First-principles data

| Crystal | Space group | Method | Remark | Mixing energy relative to Ti₄Ge₂SnPb and Ti₄Ge₂AlPb in the P2/m structure [meV atom⁻¹] |
|---|---|---|---|---|
| AlGe₄Pb₂SnTi₈ | C2/m, no. 12 | r2SCAN meta-GGA | doubtful: the cell and its end members may not have kept one structure | -0.098 |